Calculated properties

With B2GP-PLYP-D3(BJ)//ωB97X-D3(BJ), we obtain for the ionizing collision of an electron with a free SiO molecule yielding Si + O⁺ + 2e (remark: not checked against measurements) a 0 K thermochemical limit for the reaction of 21.75 eV.
Calculations on dissociative ionization of gaseous NO by electron impact to form N⁺ + O + 2 e⁻ with B2GP-PLYP-D3(BJ)//ωB97X-D3(BJ) (remark: not checked against measurements) yield a 0 K thermochemical limit for the reaction of 20.87 eV.
With PBE0-D3(BJ)//ωB97X-D3(BJ), we obtain for the electron-attachment-induced fragmentation of vapor-phase WO$_2$F$_2$ into WO$_2$F⁻ and neutral F (remark: not checked against measurements) a 0 K thermochemical limit for the reaction of 3.55 eV.
With CCSD(T)//ωB97X-D3(BJ), we obtain for the gas-phase dissociative electron attachment e⁻ + AlH(OtBu) → AlH⁻ + OtBu (remark: not checked against measurements) a 0 K thermochemical limit for the reaction of 3.33 eV.
With B2GP-PLYP-D3(BJ)//ωB97X-D3(BJ), we obtain for F-atom loss on electron ionization of gaseous BiF$_5$ (products: BiF$_4$⁺ + F + 2 e⁻) (remark: not checked against measurements) a 0 K thermochemical limit for the reaction of 13.78 eV.
Calculations on the process e⁻ + GeCl$_3$(NC$_4$H$_8$) → GeCl$_3$⁻ + NC$_4$H$_8$ (DEA, gas phase) (ligand: pyrrolidino) with B2GP-PLYP-D3(BJ)//ωB97X-D3(BJ) (remark: not checked against measurements) yield a 0 K thermochemical limit for the reaction of -0.65 eV.
Calculations on Cl-atom loss on electron ionization of gaseous VCl$_3$(NCO) (products: VCl$_2$(NCO)⁺ + Cl + 2 e⁻) with r2SCAN-D4//ωB97X-D3(BJ) (remark: not checked against measurements) yield a 0 K thermochemical limit for the reaction of 12.08 eV.
Calculations on the gas-phase dissociative ionization e⁻ + AsO2Br → AsO2⁺ + Br + 2 e⁻ with PBE0-D3(BJ)//ωB97X-D3(BJ) (remark: not checked against measurements) yield a 0 K thermochemical limit for the reaction of 12.83 eV.